Calculated properties

We ran ωB97M-V//ωB97X-D3(BJ) on the reactant complex of the gas-phase protolysis W((CH3)3CN)2(N(CH3)2)2 + HCOOH → W((CH3)3CN)2(N(CH3)2)(HCOO) + HN(CH3)2 (spin multiplicity 1) (remark: not checked against measurements) and found that its H(298 K) − ΣH(free reactants, 298 K) is -39.6 kJ mol⁻¹. We ran PBE0-D3(BJ)//ωB97X-D3(BJ) on the reactant complex of the gas-phase oxidative addition CuCp + HCl → CuHCpCl (spin multiplicity 1) (remark: not checked against measurements) and found that its H(298 K) − ΣH(free reactants, 298 K) is -69.1 kJ mol⁻¹. We ran PBE0-D3(BJ)//ωB97X-D3(BJ) on the prereaction complex for gas-phase formation of MoH(CH3O)Br4 from MoBr4 and CH3OH by oxidative addition (OA) (S = 1) (remark: not checked against measurements) and found that its H(298 K) − ΣH(free reactants, 298 K) is -64.7 kJ mol⁻¹. When the reactant complex of the gas-phase abstraction Co(Me-amd)2 + OH → Co(CH3NC(CH3)NCH2)(Me-amd) + H2O (triplet; Me-amd: N,N'-dimethylacetamidinate) is calculated with PW6B95-D3(BJ)//ωB97X-D3(BJ) (ωB97X-V for some structures) (remark: not checked against measurements), the H(298 K) − ΣH(free reactants, 298 K) is -181.5 kJ mol⁻¹. We ran PW6B95-D3(BJ)//ωB97X-D3(BJ) on the product complex of the gas-phase abstraction MoCp2Cl2 + H → MoCp2Cl + HCl (spin multiplicity 2) (remark: not checked against measurements) and found that its H(298 K) − ΣH(free reactants, 298 K) is -170.3 kJ mol⁻¹. When the product complex of the gas-phase ligand exchange MoH(O)2Cl + SiH4 → MoH2(O)2 + SiH3Cl (singlet) is calculated with ωB97M-V//ωB97X-D3(BJ) (remark: not checked against measurements), the H(298 K) − ΣH(free reactants, 298 K) is 26.6 kJ mol⁻¹. When the reactant complex of the gas-phase protolysis InF3 + PH3 → In(PH2)F2 + HF (singlet) is calculated with r2SCAN-D4//ωB97X-D3(BJ) (remark: not checked against measurements), the H(298 K) − ΣH(free reactants, 298 K) is -86.1 kJ mol⁻¹. When the reactant complex of the gas-phase ligand exchange Rh(EtCp)(chd) + AlH3 → RhH(chd) + AlH2(EtCp) (singlet; chd: 1,3-cyclohexadiene) is calculated with PBE0-D3(BJ)//ωB97X-D3(BJ) (remark: not checked against measurements), the H(298 K) − ΣH(free reactants, 298 K) is -54.4 kJ mol⁻¹.